Computed values

Within PBEsol, orthorhombic Zr₂ZnN [Cmcm] (face: (0 1 0), rich: N) is found to have a γ_(010) (most stable termination, N-rich limit) of 1.71 J/m² and a WF of the (010) termination with the lowest surface energy at the N-rich chemical potential limit of 4.70 eV.